* (2×1) phase of Cl-covered Si(001), reaction H2(g) + Cl* → H* + HCl(g) (exchange with a surface group; the two bonds swap partners) at a surface Ge atom next to Ge, A = 2.36 nm² per surface cell: r2SCAN+rVV10 (remark: not checked against measurements) transition-state energy relative to the adsorbed state 1.80 eV, E_TS relative to separated reactants 1.77 eV, reverse barrier height with respect to the products in their adsorbed state 1.44 eV
* methylated a-SiO2 slab modeling SiOCH, bearing 2.8 Si-CH3 groups and 1.4 OH groups per nm², reaction C5H9O2* + H2 → tBuCOOH + H* at a full inhibitor layer of pivalic acid (bound by tBuCOOH + OH* → C5H9O2* + H2O; 0.7 per nm²), A = 1.45 nm² per cell: ωB97M-V//r2SCAN+rVV10 (remark: r2SCAN+rVV10 missed its lab check on layers' densities and losses; one patch of a glass that a learned potential made; the slab may have a lower form) ΔE‡ (from the adsorbed state) 1.96 eV, E_TS relative to the separated reactants 1.85 eV, reaction energy from the separated reactants to the adsorbed products 0.81 eV, ΔE_r for non-interacting reactants going to non-interacting products 1.23 eV, by-product desorption energy 0.42 eV
* H-passivated Si(100)-2×1 with each dimer atom bonded to one H, reaction Hf(NEtMe)4 → Hf(NEtMe)3* + NEtMe* (opening one of the surface's Si-Si bonds; Hf(NEtMe)4 = tetrakis(ethylmethylamido)hafnium), A = 1.18 nm² per cell: rev-vdW-DF2//r2SCAN+rVV10 (remark: r2SCAN+rVV10 missed its lab check on barriers; crowded by its periodic images) ΔE‡ (from the adsorbed state) 1.24 eV, E_TS relative to the separated reactants 0.48 eV
* amorphous Si3N4 with 4.3 NH2 and 4.3 NH per nm², reaction N-H* + SiMe3(NMe2) → N-SiMe3* + HNMe2 (first ligand exchange), 1.16 nm² cell: r2SCAN+rVV10 (remark: this method missed its lab check on barriers; its edge-sharing tetrahedra may be unusually reactive; one patch of a glass that a learned potential made) transition-state energy relative to the adsorbed state 1.35 eV, E_TS relative to separated reactants 0.67 eV, reverse barrier height with respect to the products in their adsorbed state 1.58 eV, overall activation energy, largest rise from any state to a later one, with desorption included 1.35 eV
* 4H-SiC(0001), with one H on each top Si atom, etch step (*C)3SiH + CF3(g) → (*C)3Si• + CHF3(g) (CF3• taking H), 0.98 nm² cell: HSE06-D3(BJ)//r2SCAN+rVV10 with a CCSD(T) cluster correction (remark: this method missed its lab check on barriers; on the hexagonally stacked one of this polytype's two terraces; semilocal DFT tends to lower or remove radicals' barriers) intrinsic activation barrier (referenced to the adsorbed reactants) 0.29 eV, TS energy relative to isolated reactants 0.15 eV, energy barrier for the back reaction from the adsorbed product complex 0.99 eV, overall activation energy (maximum energy rise from any state to any later state, desorption included) 0.29 eV